First-principles data

Q: What does PBE+D3 give for a freestanding sheet of HgGeBrCl₅ (remark: doubtful: it includes the strain energy of another functional's geometry)?
A: The energy of mixing from HgGeCl6 and HgGeBr6 as such sheets is -2.327 meV/atom.